Relaxed structures from a DFT study of these cases:
- tricarbonyl(trimethylenemethane)ruthenium adsorbed on a full inhibitor layer of acetylacetone (enol) (bound by Hacac + OH* → C5H7O2* + H2O; 2.5 per nm²) on a disordered RuO2 layer on Ru(0001), with 3.8 OH per nm² (a model of ruthenium's native oxide)
- the reaction Ru(tmm)(CO)3 → Ru(tmm)(CO)2* + CO (Ru(tmm)(CO)3 = tricarbonyl(trimethylenemethane)ruthenium) at a full inhibitor layer of acetylacetone (enol) (bound by Hacac + OH* → C5H7O2* + H2O; 2.5 per nm²) on a disordered RuO2 layer on Ru(0001), with 3.8 OH per nm² (a model of ruthenium's native oxide)
- the reaction [C5H7O2]* + Ru(tmm)(CO)3 → [C5H7O2]Ru(tmm)(CO)2* + CO (Ru(tmm)(CO)3 = tricarbonyl(trimethylenemethane)ruthenium) at a full inhibitor layer of acetylacetone (enol) (bound by Hacac + OH* → C5H7O2* + H2O; 2.5 per nm²) on a disordered RuO2 layer on Ru(0001), with 3.8 OH per nm² (a model of ruthenium's native oxide)
- the reaction O-H* + Ru(tmm)(CO)3 → O-Ru(CO)3(tmm·H)* (Ru(tmm)(CO)3 = tricarbonyl(trimethylenemethane)ruthenium) at a full inhibitor layer of acetylacetone (enol) (bound by Hacac + OH* → C5H7O2* + H2O; 2.5 per nm²) on a disordered RuO2 layer on Ru(0001), with 3.8 OH per nm² (a model of ruthenium's native oxide)
- tricarbonyl(trimethylenemethane)ruthenium adsorbed on a full inhibitor layer of acetylacetone (enol) (bound by Hacac + OH* → C5H7O2* + H2O; 2.5 per nm²), less one molecule per cell, on a disordered RuO2 layer on Ru(0001), with 3.8 OH per nm² (a model of ruthenium's native oxide)
- the reaction O-H* + Ru(tmm)(CO)3 → O-Ru(CO)3(tmm·H)* (Ru(tmm)(CO)3 = tricarbonyl(trimethylenemethane)ruthenium) at a full inhibitor layer of acetylacetone (enol) (bound by Hacac + OH* → C5H7O2* + H2O; 2.5 per nm²), less one molecule per cell, on a disordered RuO2 layer on Ru(0001), with 3.8 OH per nm² (a model of ruthenium's native oxide)
- the reaction Ru(tmm)(CO)3 → Ru(tmm)(CO)2* + CO (Ru(tmm)(CO)3 = tricarbonyl(trimethylenemethane)ruthenium) at a full inhibitor layer of acetylacetone (enol) (bound by Hacac + OH* → C5H7O2* + H2O; 2.5 per nm²), less one molecule per cell, on a disordered RuO2 layer on Ru(0001), with 3.8 OH per nm² (a model of ruthenium's native oxide)
- the reaction [C5H7O2]* + Ru(tmm)(CO)3 → [C5H7O2]Ru(tmm)(CO)2* + CO (Ru(tmm)(CO)3 = tricarbonyl(trimethylenemethane)ruthenium) at a full inhibitor layer of acetylacetone (enol) (bound by Hacac + OH* → C5H7O2* + H2O; 2.5 per nm²), less one molecule per cell, on a disordered RuO2 layer on Ru(0001), with 3.8 OH per nm² (a model of ruthenium's native oxide)

They can include metastable forms and reference structures, such as a clean host or a free molecule. Learned potentials proposed many of the starting structures, and made any amorphous part.

A slab (C22H30O41Ru92, net moment 3.9 μB), relaxed in r2SCAN+rVV10 with the first 25 atoms held:
185
Lattice="13.485 0 0 -6.7425 11.6784 0 0 0 30" pbc="T T F"
Ru 1.348 0.779 6
Ru 4.045 0.779 6
Ru 6.742 0.779 6
Ru 9.439 0.779 6
Ru 12.136 0.779 6
Ru 0 3.114 6
Ru 2.697 3.114 6
Ru 5.394 3.114 6
Ru 8.091 3.114 6
Ru 10.788 3.114 6
Ru -1.349 5.45 6
Ru 1.348 5.45 6
Ru 4.045 5.45 6
Ru 6.742 5.45 6
Ru 9.439 5.45 6
Ru -2.697 7.786 6
Ru 0 7.786 6
Ru 2.697 7.786 6
Ru 5.394 7.786 6
Ru 8.091 7.786 6
Ru -4.046 10.121 6
Ru -1.349 10.121 6
Ru 1.348 10.121 6
Ru 4.045 10.121 6
Ru 6.742 10.121 6
Ru 5.394 1.56 8.034
Ru 1.343 3.893 8.018
Ru 4.041 3.897 8.044
Ru 6.751 3.881 8.042
Ru 9.439 3.887 8.017
Ru -2.674 6.234 8.042
Ru -0.028 6.244 8.032
Ru 2.731 6.237 8.041
Ru -4.038 8.543 8.021
Ru 1.356 8.57 8.028
Ru 6.744 8.556 8.016
Ru -5.374 10.911 8.034
Ru 0.004 1.544 8.056
Ru 8.1 1.546 8.08
Ru 10.781 1.544 8.079
Ru 2.684 1.563 8.066
Ru -1.357 3.909 8.057
Ru 5.407 6.211 8.06
Ru 8.081 6.24 8.053
Ru -1.349 8.576 8.066
Ru 4.072 8.59 8.062
Ru -2.706 10.893 8.058
Ru -0.019 10.89 8.068
Ru 2.705 10.896 8.107
Ru 5.381 10.918 8.051
Ru 9.437 5.426 10.047
Ru 1.349 5.512 10.005
Ru 6.698 0.748 10.138
Ru 4.055 0.853 10.114
Ru 5.398 3.083 10.103
Ru 8.13 3.057 10.119
Ru 10.751 3.1 10.064
Ru -0.026 3.181 10.058
Ru 2.634 3.159 10.126
Ru 4.099 5.428 10.143
Ru 6.77 5.368 10.122
Ru 5.415 7.683 10.126
Ru -2.676 7.77 10.135
Ru 0.002 7.806 10.107
Ru 2.782 7.783 10.101
Ru 8.188 7.785 10.126
Ru 1.232 10.028 10.144
Ru -4.065 10.103 10.091
Ru 6.79 10.271 10.05
Ru 1.322 0.816 10.16
Ru 9.428 0.856 10.222
Ru 12.177 0.857 10.208
Ru -1.374 10.101 10.2
Ru -1.299 5.448 10.253
Ru 4.22 10.039 10.261
O 2.604 10.755 11.36
O -0.649 4.146 11.769
O 4.033 1.179 12.032
O 8.783 2.368 12.02
O 9.473 5.082 11.965
O 1.232 5.941 11.965
O 5.63 7.347 12.011
O 6.669 0.602 12.1
O 1.176 0.972 12.143
O 2.267 3.354 12.09
O 8.471 7.724 12.104
O 3.012 7.839 12.087
O -2.399 10.127 12.074
O 11.962 1.198 12.183
O 6.833 4.849 12.196
Ru 6.766 8.884 12.197
O 4.975 9.895 12.199
Ru 6.368 11.329 12.313
Ru -4.017 11.484 12.289
Ru 6.851 2.557 12.388
Ru 4.139 3.13 12.402
O 4.16 5.17 12.397
Ru -0.209 7.346 12.587
Ru 1.754 9.244 12.62
Ru -2.9 8.141 12.747
Ru -2.206 5.355 12.75
O -5.561 10.294 12.821
Ru -0.545 10.431 12.768
Ru 0.873 4.394 13.111
Ru 8.205 5.916 13.166
Ru 2.68 6.321 13.245
Ru 5.728 5.981 13.452
O 5.442 2.75 13.605
O -1.207 8.631 13.581
O 10.917 3.632 13.681
O -0.528 5.716 13.719
O -3.38 6.532 13.781
O 1.316 7.709 13.787
O 0.982 10.418 13.835
O 0.168 2.941 13.94
Ru 12.049 2.015 14.067
Ru 9.155 2.757 14.136
O 8.192 4.365 14.242
O 7.088 7.109 14.233
O -3.704 9.334 14.222
O 2.956 0.397 14.28
O 10.347 1.314 14.263
O 12.809 0.169 14.489
O 2.329 4.723 14.529
O 4.23 6.932 14.457
O 7.655 1.505 14.685
H 4.986 9.409 14.817
O 5.645 4.889 15.026
H 5.264 0.647 15.094
H 6.427 4.316 15.072
H 6.718 9.388 15.118
H 4.208 6.443 15.295
H 1.915 4.997 15.362
C -4.017 9.351 15.45
C 2.556 0.156 15.466
C 5.764 9.743 15.512
C 5.744 11.226 15.582
C 7.067 1.492 15.818
H 1.451 1.937 15.79
H -0.965 7.515 15.775
H -0.37 11.172 15.837
C 5.955 0.5 15.929
H 8.481 7.544 15.936
O -1.335 2.502 16.041
H -3.26 7.435 16.018
O 9.455 3.214 16.085
C -4.319 10.58 16.065
H 3.144 2.061 16.215
C -4.103 8.086 16.244
C 2.275 1.398 16.267
H -1.179 5.769 16.316
H 1.125 8.719 16.256
C -0.61 6.689 16.379
H 5.59 9.284 16.484
C 0.788 6.619 16.66
C 12.152 0.214 16.75
H 5.419 0.58 16.872
C 12.11 1.61 16.941
C 7.4 2.315 16.898
C 1.438 7.875 16.86
C 8.543 3.112 16.972
H -4.61 10.557 17.107
H 2.471 7.881 17.19
H 2.03 1.179 17.306
H -4.151 8.295 17.312
H 0.637 4.635 17.531
C 1.174 5.577 17.569
H 5.243 11.281 17.627
H 6.758 2.282 17.767
H 8.376 4.969 17.946
H 2.201 5.531 17.914
C 8.767 3.973 18.179
C 11.996 2.124 18.346
H -1.356 3.203 18.365
H 9.829 4.084 18.38
Ru -0.014 7.267 18.465
C -1.016 8.891 18.491
O -1.627 9.859 18.467
H 11.001 1.887 18.731
H -0.763 1.643 19.002
H 8.248 3.597 19.059
C -1.3 6.202 19.386
O -2.066 5.533 19.916
C 1.132 7.647 19.953
O 1.85 7.873 20.816

A slab (C22H30O41Ru92, net moment 2.7 μB), relaxed in r2SCAN+rVV10 with the first 25 atoms held:
185
Lattice="13.485 0 0 -6.7425 11.6784 0 0 0 30" pbc="T T F"
Ru 1.348 0.779 6
Ru 4.045 0.779 6
Ru 6.742 0.779 6
Ru 9.439 0.779 6
Ru 12.136 0.779 6
Ru 0 3.114 6
Ru 2.697 3.114 6
Ru 5.394 3.114 6
Ru 8.091 3.114 6
Ru 10.788 3.114 6
Ru -1.349 5.45 6
Ru 1.348 5.45 6
Ru 4.045 5.45 6
Ru 6.742 5.45 6
Ru 9.439 5.45 6
Ru -2.697 7.786 6
Ru 0 7.786 6
Ru 2.697 7.786 6
Ru 5.394 7.786 6
Ru 8.091 7.786 6
Ru -4.046 10.121 6
Ru -1.349 10.121 6
Ru 1.348 10.121 6
Ru 4.045 10.121 6
Ru 6.742 10.121 6
Ru 5.388 1.559 8.041
Ru 1.345 3.893 8.024
Ru 4.036 3.895 8.049
Ru 6.748 3.881 8.043
Ru 9.441 3.887 8.012
Ru -2.67 6.232 8.04
Ru -0.025 6.242 8.032
Ru 2.729 6.235 8.04
Ru 8.081 6.239 8.048
Ru -4.037 8.548 8.02
Ru 1.356 8.57 8.029
Ru 6.743 8.558 8.011
Ru -5.376 10.915 8.033
Ru 5.379 10.919 8.048
Ru 0.004 1.543 8.061
Ru 8.097 1.545 8.078
Ru 10.782 1.544 8.08
Ru 2.686 1.567 8.081
Ru -1.354 3.909 8.058
Ru 5.405 6.21 8.058
Ru -1.347 8.578 8.058
Ru 4.068 8.588 8.059
Ru -2.708 10.901 8.064
Ru -0.022 10.893 8.067
Ru 2.705 10.897 8.107
Ru 9.44 5.423 10.035
Ru 1.352 5.51 10.014
Ru 6.789 10.27 10.046
Ru 4.048 0.85 10.146
Ru 6.694 0.75 10.14
Ru 5.396 3.085 10.108
Ru 8.128 3.057 10.111
Ru 10.75 3.104 10.062
Ru -0.021 3.177 10.063
Ru 4.098 5.428 10.139
Ru 6.77 5.371 10.117
Ru 5.413 7.684 10.115
Ru -2.671 7.769 10.119
Ru 0.002 7.809 10.104
Ru 2.777 7.783 10.097
Ru 8.189 7.783 10.11
Ru 1.228 10.033 10.137
Ru -4.074 10.116 10.088
Ru 1.326 0.811 10.169
Ru 9.427 0.859 10.22
Ru 12.176 0.853 10.209
Ru 2.629 3.163 10.155
Ru -1.384 10.105 10.192
Ru -1.296 5.441 10.275
Ru 4.225 10.037 10.253
O 2.608 10.75 11.355
O -0.615 4.102 11.783
O 9.488 5.037 11.94
O 8.789 2.341 12.002
O 1.245 5.904 11.987
O 5.619 7.346 11.999
O 6.664 0.602 12.1
O 4.022 1.176 12.087
O 2.266 3.366 12.146
O 8.495 7.72 12.071
O 3.034 7.859 12.086
O -2.397 10.123 12.097
O 1.193 0.952 12.164
O 11.985 1.19 12.187
O 6.841 4.859 12.186
Ru 6.778 8.868 12.187
O 4.986 9.891 12.188
Ru 6.383 11.315 12.316
Ru -4.006 11.463 12.35
Ru 6.86 2.558 12.376
Ru 4.133 3.133 12.42
O 4.165 5.182 12.455
Ru -0.191 7.32 12.558
Ru 1.762 9.253 12.603
Ru -2.193 5.302 12.738
Ru -2.855 8.109 12.7
O -5.555 10.263 12.83
Ru -0.544 10.444 12.767
Ru 8.234 5.923 13.126
Ru 0.865 4.406 13.201
Ru 2.694 6.336 13.267
Ru 5.766 6.004 13.445
O -1.179 8.614 13.547
O 5.472 2.777 13.605
O 10.912 3.596 13.671
O -0.54 5.713 13.743
O -3.355 6.502 13.723
O 1.322 7.716 13.771
O 0.975 10.4 13.827
O 0.154 2.941 14.015
Ru 12.03 1.984 14.063
Ru 9.128 2.73 14.112
O 10.318 1.293 14.218
O 8.245 4.377 14.201
O 7.124 7.158 14.179
O -3.703 9.168 14.19
O 12.723 0.103 14.517
O 2.698 0.206 14.453
O 4.261 6.944 14.457
H 4.752 9.385 14.565
O 7.639 1.46 14.68
O 2.109 5.077 14.672
H 6.615 4.405 15.047
H 5.223 0.575 15.127
O 5.809 4.951 15.053
H 6.406 9.275 15.152
H 4.221 6.489 15.313
H 2.778 2.793 15.357
C -4.031 9.031 15.406
C 5.413 9.663 15.393
H 4.261 3.783 15.475
C 5.435 11.14 15.507
C -4.556 11.448 15.536
C 7.04 1.452 15.803
H 1.122 1.582 15.833
H 8.816 7.05 15.847
H -0.342 11.114 15.783
C 5.958 0.425 15.925
H -2.935 7.282 15.935
C 3.517 3.219 16.03
O 12.051 2.393 16.061
O 9.401 3.193 16.075
C -4.548 10.152 16.053
C -3.889 7.749 16.16
C 1.943 7.689 16.183
O 2.171 8.804 16.244
C -0.321 5.689 16.291
H 5.051 9.189 16.303
C 1.568 0.797 16.438
O -1.441 5.536 16.428
H 4.047 2.388 16.509
C 11.674 0.104 16.631
Ru 1.589 5.819 16.605
H 5.459 0.463 16.892
C 11.767 1.483 16.896
C 7.333 2.312 16.868
C 8.465 3.126 16.937
H 0.813 0.345 17.08
H 2.334 1.232 17.079
C 2.925 4.043 17.123
H 4.566 5.41 17.057
H -4.934 10.023 17.055
H 1.013 3.039 17.156
H -3.981 7.933 17.23
H 4.565 11.152 17.43
C 3.613 5.206 17.538
C 1.614 3.812 17.606
H 6.671 2.301 17.723
H 8.112 4.982 17.863
C 8.635 4.052 18.107
H 9.686 4.294 18.249
C 11.557 1.952 18.307
C 1.187 6.437 18.306
H 11.718 3.025 18.367
H 10.533 1.721 18.614
H 1.373 4.033 18.641
H 3.511 5.577 18.552
H 12.228 1.431 18.992
H 8.202 3.648 19.022
O 0.929 6.821 19.355

A slab (C21H30O40Ru92, net moment 1.8 μB), relaxed in r2SCAN+rVV10 with the first 25 atoms held:
183
Lattice="13.485 0 0 -6.7425 11.6784 0 0 0 30" pbc="T T F"
Ru 1.348 0.779 6
Ru 4.045 0.779 6
Ru 6.742 0.779 6
Ru 9.439 0.779 6
Ru 12.136 0.779 6
Ru 0 3.114 6
Ru 2.697 3.114 6
Ru 5.394 3.114 6
Ru 8.091 3.114 6
Ru 10.788 3.114 6
Ru -1.349 5.45 6
Ru 1.348 5.45 6
Ru 4.045 5.45 6
Ru 6.742 5.45 6
Ru 9.439 5.45 6
Ru -2.697 7.786 6
Ru 0 7.786 6
Ru 2.697 7.786 6
Ru 5.394 7.786 6
Ru 8.091 7.786 6
Ru -4.046 10.121 6
Ru -1.349 10.121 6
Ru 1.348 10.121 6
Ru 4.045 10.121 6
Ru 6.742 10.121 6
Ru 5.393 1.559 8.035
Ru 1.343 3.892 8.018
Ru 4.042 3.898 8.045
Ru 6.753 3.883 8.046
Ru 9.439 3.887 8.015
Ru -2.673 6.236 8.039
Ru -0.028 6.245 8.03
Ru 2.733 6.236 8.039
Ru -4.041 8.54 8.021
Ru 1.355 8.57 8.027
Ru 6.741 8.551 8.021
Ru -5.375 10.913 8.031
Ru 5.38 10.92 8.048
Ru 0.001 1.546 8.053
Ru 8.099 1.548 8.081
Ru 10.781 1.546 8.077
Ru 2.688 1.564 8.067
Ru -1.358 3.91 8.057
Ru 5.407 6.214 8.069
Ru 8.079 6.241 8.056
Ru -1.349 8.578 8.065
Ru 4.077 8.586 8.067
Ru -2.707 10.895 8.056
Ru -0.021 10.891 8.066
Ru 2.704 10.896 8.106
Ru 9.44 5.433 10.038
Ru 1.348 5.512 10.001
Ru 6.783 10.271 10.039
Ru 6.697 0.749 10.138
Ru 1.317 0.824 10.148
Ru 4.059 0.853 10.124
Ru 5.4 3.086 10.102
Ru 8.133 3.061 10.118
Ru 10.75 3.1 10.063
Ru -0.024 3.179 10.058
Ru 2.636 3.163 10.126
Ru 4.104 5.427 10.149
Ru 6.769 5.37 10.132
Ru -2.679 7.773 10.132
Ru 0 7.806 10.107
Ru 2.783 7.78 10.098
Ru 8.188 7.782 10.14
Ru 1.228 10.029 10.138
Ru -4.067 10.103 10.083
Ru 9.428 0.857 10.22
Ru 12.174 0.859 10.209
Ru 5.407 7.669 10.164
Ru -1.381 10.104 10.198
Ru -1.301 5.451 10.251
Ru 4.22 10.04 10.254
O 2.607 10.754 11.348
O -0.639 4.148 11.77
O 9.469 5.076 11.94
O 4.048 1.175 12.047
O 8.781 2.356 12.028
O 1.221 5.947 11.96
O 6.671 0.622 12.109
O 1.171 0.97 12.119
O 2.279 3.366 12.088
O 5.645 7.326 12.082
O 8.439 7.718 12.142
O 3.023 7.822 12.076
O -2.397 10.125 12.083
O 11.95 1.194 12.194
O 6.848 4.871 12.222
Ru 6.746 8.893 12.181
O 4.968 9.896 12.192
Ru 6.37 11.335 12.301
Ru -4.013 11.471 12.253
Ru 6.86 2.556 12.399
Ru 4.145 3.113 12.397
O 4.2 5.158 12.421
Ru -0.213 7.351 12.59
Ru 1.768 9.231 12.6
Ru -2.897 8.15 12.743
Ru -0.53 10.43 12.741
Ru -2.201 5.326 12.757
O -5.546 10.279 12.752
Ru 0.876 4.405 13.109
Ru 8.254 5.917 13.177
Ru 2.676 6.316 13.231
Ru 5.726 5.965 13.493
O -1.198 8.651 13.567
O 5.445 2.723 13.662
O 10.915 3.615 13.662
O -0.532 5.717 13.74
O -3.384 6.519 13.772
O 1.323 7.705 13.787
O 1.024 10.446 13.78
O 0.191 2.936 13.916
Ru 12.067 2.022 14.073
Ru 9.151 2.733 14.155
O 8.258 4.345 14.216
O 2.751 0.349 14.277
O 10.37 1.32 14.309
O -3.694 9.252 14.339
O 4.212 6.93 14.433
O 12.902 0.224 14.466
O 2.285 4.777 14.593
O 7.196 6.989 14.596
O 7.693 1.471 14.787
H 5.619 3.821 14.768
O 5.612 4.745 15.129
H 6.054 9.446 15.128
H 7.753 9.861 15.068
H 1.781 5.122 15.343
H 4.069 6.502 15.295
H 5.769 0.08 15.415
C 3.023 0.19 15.5
C -3.201 9.437 15.5
C 6.838 10.009 15.644
C 6.457 11.442 15.631
H -2.671 7.368 15.778
H 8.184 5.692 15.891
C 7.692 6.67 15.894
C 7.584 1.027 15.976
H 2.148 2.065 15.987
H 3.897 2.057 15.959
O -1.206 2.613 16.027
H 0.275 10.668 15.995
O 9.568 3.218 16.08
H 8.465 7.423 16.107
H 5.199 7.901 16.129
H -1.378 8.518 16.091
C -3.364 10.672 16.143
C -2.451 8.343 16.21
C -0.19 11.642 16.164
C 3.023 1.479 16.277
H 6.968 9.632 16.655
C -0.294 0.531 16.788
C -0.645 1.889 16.902
C 6.729 6.719 17.043
C 5.504 7.368 17.015
C 8.312 1.467 17.084
C 9.186 2.549 17.09
Ru 5.346 5.005 17.113
H -3.066 10.742 17.182
H -0.619 11.672 17.164
H -2.676 8.357 17.278
H 3.057 1.33 17.355
H 0.074 0.049 17.684
C 5.439 3.237 17.733
H 5.007 7.637 17.939
H 8.084 1.007 18.036
H 7.92 5.258 18.102
C -0.286 2.597 18.18
H 0.787 2.815 18.161
C 7.015 5.856 18.16
O 5.506 2.256 18.329
H -0.826 3.537 18.259
H 10.254 3.97 18.276
C 9.73 3.026 18.409
C 4.316 5.323 18.601
H 10.43 2.286 18.803
H -0.473 1.973 19.054
H 8.929 3.136 19.142
H 6.763 6.191 19.16
O 3.634 5.524 19.51
